{"compound": "Ba3SiO5 (tribarium silicate)", "space_group": "#140", "method": "r2SCAN", "STH level depth [eV]": 1.25, "EST(h⁺) [eV]": 0.504}
{"compound": "YZr4N", "space_group": "#15", "method": "r2SCAN", "average volume per atom [A^3/atom]": 21.4}
{"compound": "ZrZn3", "space_group": "Pm-3m", "system": "(111) surface", "method": "r2SCAN", "γ_surf [J m-2]": 1.48}
{"compound": "chromium germanium carbide MAX phase", "system": "(10-11) facet", "method": "r2SCAN", "γ_surf [J m-2]": 1.71}
{"compound": "Ba6Ga7O16", "space_group": "#220", "method": "r2SCAN", "average volume per atom [A^3/atom]": 19.1}
{"compound": "Ca3GaO", "space_group": "#221", "system": "(210) facet", "method": "r2SCAN", "γ_surf [J m-2]": 0.95}
{"compound": "Pd7B3", "space_group": "#186", "system": "selenium interstitial", "method": "r2SCAN", "remark": "with one B atom pushed out of its site", "lattice volume expansion due to a single selenium interstitial [Å^3]": 25.7}
{"compound": "AlB2-type NbB2", "space_group": "P6/mmm", "system": "(11-22) surface", "expt.": "NbB2 (P6/mmm): work function = 3.65 eV (probably effective work function, type uncertain, thermionic emission)", "method": "r2SCAN", "work function φ [eV]": 4.33}
{"compound": "SrIrTeO6", "space_group": "#149", "system": "neutral vacant oxygen site, O-rich", "method": "r2SCAN", "formation energy [eV]": 2.96}
{"compound": "HgNi2O4", "space_group": "#141", "method": "r²SCAN+U+rVV10", "average volume per atom [A^3/atom]": 11.1}
{"compound": "Pd3Bi2S2", "space_group": "#12", "system": "(001) facet", "method": "r2SCAN", "work function φ [eV]": 4.62}
{"compound": "CsCl-type LiAg", "space_group": "#221", "system": "(100) facet", "method": "RPBE", "remark": "on the Li side of (100), C next to Ag and Li, O to Li", "Ea(CO(g) dissociative adsorption, RPBE) [eV]": 1.38, "RPBE activation energy for CO* dissociation [eV]": 1.74, "transition-state energy ETS for dissociative adsorption of CO with the RPBE functional [eV]": 1.38, "RPBE energy of CO fragments coadsorbed on neighboring sites [eV]": 0.14}
{"compound": "trechmannite (AgAsS2)", "system": "gap: HSE06, wavelength: 589, thickness: 500", "method": "r²SCAN+rVV10", "calculated Kane energy at the minimum direct band gap [eV]": 0.06}
{"compound": "Hf4C2N", "space_group": "C2/m", "system": "(201) surface", "method": "r2SCAN", "γ_surf [J m-2]": 2.34}
{"compound": "Na5Au4Zn4", "space_group": "#87", "method": "r2SCAN", "formation energy [eV atom⁻¹]": -0.24}
{"compound": "CaBe2N2", "space_group": "#140", "system": "ion: Li, by: interstitial, directions: 1", "method": "a search for hops corrected in HSE06 (with a learned potential, which alone relaxed some or all structures)", "HSE06-calculated migration energy Em of Li_i along the easiest route [eV]": 1.417}